According to PBEsol ΔSCF on r²SCAN+rVV10 geometries, a surface O atom (bonded to Si, and to Hf of the adsorbate; 0.4 Å below the adsorbate-free surface's top heavy atom) beside the adsorbed product of the step Hf-O-H* + AlMe3 → Hf-O-AlMe2* + CH4 (earlier: HfCl4 binds at O-H and loses Cl as HCl, then H2O replaces the grafted group's Cl with OH, releasing HCl (three times)) on α-cristobalite SiO₂(101) slab with single (Q3) silanols at a coverage of 4.9 nm⁻² (coverage 0.61 per nm²) (remark: its lab check passed, but had no case like this; the product may have lower forms) has a core-level O 1s binding energy (from the vacuum level of the adsorbate-free surface, calibrated to one measured line) of 537.34 eV and a core-level O 1s binding-energy shift (relative to the substrate's own line) of -0.60 eV.
At the HSE06 ΔSCF on r²SCAN+rVV10 geometries level, a surface O atom (bonded to 2 Al, and to Hf of the adsorbate; level with the adsorbate-free surface's top heavy atom) beside the adsorbed product of the step O-H* + Hf(OMe)4 → O-Hf(OMe)3* + MeOH on hydroxylated α-Al₂O₃(0001) surface with 15.3 bridging OH groups per nm² (coverage 0.73 per nm²) (remark: its lab check passed, but had no case like this; the product may have lower forms) shows a core-level O 1s binding energy (from the vacuum level of the adsorbate-free surface, calibrated to one measured line) of 533.55 eV and a core-level O 1s binding-energy shift (relative to the substrate's own line) of -0.60 eV.
At the HSE06 ΔSCF on r²SCAN+rVV10 geometries level, an O atom (bonded to C, and to Hf of the surface) of intact adsorbed HCOOH on bare monoclinic HfO2(-111) (coverage 0.76 per nm²) (remark: its lab check passed, but had no case like this; at best metastable, as a reacted form is lower) shows a core-level O 1s binding energy (from the vacuum level of the adsorbate-free surface, calibrated to one measured line) of 536.32 eV and a core-level O 1s binding-energy shift (relative to the substrate's own line) of 0.83 eV.